Computed values

KNaH4N2 in #6 | PBEsol | V/N 11.9 Å³/atom
RhAl5 in #189 | PBEsol | V/N 15.0 Å³/atom
Mg2Zn3S4Te in #160, -1.5% (0001) biaxial strain | SevenNet-0 (machine-learned potential) | V/N 22.7 Å³/atom
AlB2P3 in #156 | PET-OMat-S (machine-learned potential) | V/N 14.5 Å³/atom
BaSrPt2Ge6 in #38 | HSE06 | V/N 21.0 Å³/atom
FeIr3 in #194 | PBEsol (remark: not the ground state) | V/N 13.4 Å³/atom
Ti2TaMoNb2C6 in #5 | HSE06 | V/N 10.5 Å³/atom
Sr4SbPBr2 in #119 | HSE06 | V/N 34.5 Å³/atom
Al5P2As3 in #8, under 6 GPa pressure | PBEsol | V/N 20.4 Å³/atom
Zn4Sn3GeN8 in #1, under 5 GPa pressure | PET-OMat-S+D3(BJ) (machine-learned potential) | V/N 12.6 Å³/atom
AlVO4 in #63 | PET-OMAD-S (machine-learned potential) | V/N 10.8 Å³/atom
YSc2AlN4 in R-3m, at 9 GPa | LDA | V/N 10.5 Å³/atom
InSbO2 in P63/mmc | SCAN | V/N 16.0 Å³/atom
In2SbGaAlAs5 in #8 | HSE06 | V/N 26.8 Å³/atom
SrC2N2Se2 in #15 | PBEsol | V/N 20.1 Å³/atom
InGaTe2 in #8 | r2SCAN | V/N 32.3 Å³/atom